DFT results

[PET-OMAD-S (machine-learned potential)] tetragonal ordered BaTi0.5Zr0.5O3 (space group P4/mmm), -2% uniaxial strain parallel to [100]: volume = 13.4 Å3/atom